[HSE06] Na5BrI4 (I4/mmm), (100) surface, 9.0 Å film: computed bandgap = 4.2 eV